Computed values

Task: estimate the r2SCAN on HSE06 geometries result for a N substitutional on O next to a N substitutional on O in ordered Hf0.5Zr0.5O2 (Pc) (polar orthorhombic phase with Hf and Zr ordered in alternate (001) planes, defect charge +1, S = 1/2, on the O site having 1 Hf + 2 Zr neighbours at a mean 2.11 Å and the O site having 1 Hf + 2 Zr neighbours at a mean 2.11 Å, roughly C1 symmetry).
Answer: total spin population on the Hf atoms 0.04 electrons, total spin population on the N atoms 0.83 electrons, total spin population on the O atoms 0.09 electrons and total spin population on the Zr atoms 0.04 electrons

Task: estimate the DD-PBE0 on HSE06 geometries result for Lu on Hf's site in monoclinic HfO2 (P21/c) (charge +1, spin 1, about C1 symmetry) (remark: a lower, rearranged state exists).
Answer: total spin population on the Hf atoms -0.07 electrons, total spin population on the Lu atoms 0.00 electrons and total spin population on the O atoms 2.07 electrons